Calculated properties

We ran HSE on CsTlFeBr4 (No. 11) and found that its computed smallest valence-to-conduction band separation at the same k-point is 3.53 eV and its computed Eg^SOC is 3.48 eV.

When K3Ac2BiSe6 (C2/m) is calculated with r2SCAN+rVV10, the computed smallest valence-to-conduction band separation at the same k-point is 3.23 eV and the computed Eg^SOC is 2.39 eV.

We ran HSE on C12H16OSi (No. 4) and found that its computed smallest valence-to-conduction band separation at the same k-point is 3.93 eV and its computed Eg^SOC is 3.93 eV.

When SrAg2Ta2O7 (Immm) is calculated with HSE, the computed smallest valence-to-conduction band separation at the same k-point is 2.81 eV, the computed Eg^SOC is 2.61 eV and the computed lowest direct energy gap with spin–orbit effects is 2.76 eV.

We ran HSE on CaVO2 (No. 166) and found that its computed smallest valence-to-conduction band separation at the same k-point is 3.37 eV.

When VHSe2 (No. 160) is calculated with r2SCAN+rVV10, the computed smallest valence-to-conduction band separation at the same k-point is 1.80 eV.

When Na6HfO5 (I4mm) is calculated with HSE, the computed smallest valence-to-conduction band separation at the same k-point is 4.05 eV, the computed Eg^SOC is 4.05 eV and the computed lowest direct energy gap with spin–orbit effects is 4.05 eV.

We ran HSE on SnNbCl6 (No. 12) and found that its computed smallest valence-to-conduction band separation at the same k-point is 1.26 eV.